{"compound": "amorphous SiO2 with 1.4 free OH per nm²", "system": "etch step (*O)3SiF + HF(g) → (*O)2SiF2 + *OH (HF breaking the Si-O back bond), at the Si that starts bonded to F at 1.58, O at 1.63, O at 1.63 and O at 1.65 Å, whose 1.65 Å bond breaks, 1.45 nm² cell", "method": "r2SCAN+rVV10", "remark": "one patch of a glass that a learned potential made; one site of one small amorphous model; other bonds change too; the surface is metastable, as it has a lower form", "length of the newly formed Si–F bond in the product [Å]": 1.58, "length of the newly formed O–H bond in the product [Å]": 0.96}